Formula; Symmetry; Case; Functional; Remark; Result
Au5Ga; R32; neutral Au vacancy (next to 10 Au and 2 Ga), 24-atom cell; PBEsol; -; electronic DOS in a window of about ±0.4 eV centered on the Fermi energy 0.347 states/eV per atom
ordered Sn0.375Si0.625; P-43m; -; PET-OMat-S (machine-learned potential); -; ΔEf 0.15 eV/atom
ZrTiSi2; Pmn21; (010) surface, 13.4 Å film; r2SCAN+SOC; -; electronic DOS in a window of about ±0.2 eV centered on the Fermi energy 0.483 states/eV per atom
AlSiY; Cmcm; (110) face, 11.1 Å film; WC; doubtful: it includes the strain energy of another functional's geometry; specific surface energy 1.63 J/m^2